With r2SCAN+D3(BJ)-ATM, we obtain for the (110) surface of Sr2Ca2In2N (I41/amd) (9.1 Å film) (remark: doubtful: it includes the strain energy of another functional's geometry) a surface energy σ of 0.89 J m⁻².

With r²SCAN, we obtain for Au4I8InK2Tl (#16) a cell volume per atom of 39.3 Å³/atom.

Calculations on O-site H (H<sub>O</sub>) (next to 1 Ti) in Ba<sub>3</sub>ZrTi<sub>2</sub>O<sub>9</sub> (Amm2) (1 in 18) with r2SCAN+D3(BJ)-ATM yield a substitution energy E<sub>sub</sub> of 4.77 eV.

Calculations on Ag<sub>4</sub>Cu<sub>2</sub>Al<sub>7</sub>In (Cm) (middle pair) with vdW-DF-C09 (remark: doubtful: it includes the strain energy of another functional's geometry) yield a pairwise interaction energy ΔE<sub>int</sub> (positive = repulsive) of 0.029 eV.

With OFR2, we obtain for the IrGaGe<sub>2</sub> (010) surface (Cmcm) (12.8 Å film) a DOS near E<sub>F</sub> (about ±0.2 eV) of 0.366 states/eV per atom.

Calculations on the Ni<sub>5</sub>Ge (100) surface (C2/m) (11.0 Å film) with GGA-PBEsol yield a DOS near E<sub>F</sub> (about ±0.2 eV) of 1.356 states/eV per atom, a spin polarization P close to the Fermi level of -42.97 % and a maximum local spin moment of 0.325 μB.

Calculations on the L12 TaCo<sub>3</sub> (311) surface (Pm-3m) (6.5 Å film) with optB88-vdW yield a WF of 4.32 eV.

Calculations on the (110) surface of Ti3Se4 (C2/m) (10.0 Å film) with optB88-vdW yield a WF of 4.77 eV.